Crystal	Case	Functional	Remark	Result
bare Ru(0001) versus amorphous HfO2 with 6.7 OH per nm²	initial uptake of (cyclopentadienyl)tris(dimethylamido)hafnium after the inhibitor 1,3-dimethylimidazol-2-ylidene (100 Pa; a layer with a one-molecule gap in each cell wherever it stays), precursor at 10 Pa	transition-state theory on r2SCAN+rVV10 (no better than guessing on published processes)	this method missed its lab check on sticking probabilities; first steps on ideal surfaces, not a film's selectivity; one patch of a glass that a learned potential made; this approach missed its lab check on selectivity; uptake on Ru(0001) is rough	log10[uptake rate on Ru(0001) / uptake rate on HfO2] at 150 °C -14.2; log10[uptake rate on Ru(0001) / uptake rate on HfO2] at 250 °C -13.6; log10[uptake rate on Ru(0001) / uptake rate on HfO2] at 350 °C -13.1
gas-phase reaction SiO → O + Si	-	ωB97M(2)//PBE0-D3(BJ)	not checked against measurements	heat of reaction, ΔH, at 298 K 798.3 kJ mol⁻¹
gaseous As2H4	name: diarsane	CCSD(T)//ωB97X-D3(BJ)	-	ionisation energy (vertical) 9.06 eV; ionization energy (adiabatic) 8.78 eV
aqueous species Cu(SO4)(OH)(H2O)3⁻	square pyramidal, doublet, ligand bound by 1 sulfuryl O; ligand, in any protonation state: sulfate	B3LYP-D4/C-PCM with no outer waters	-	O–H bond length for the most positively charged H 0.972 Å; zero-point energy (ZPE) 273.9 kJ mol⁻¹; coordination number of Cu 5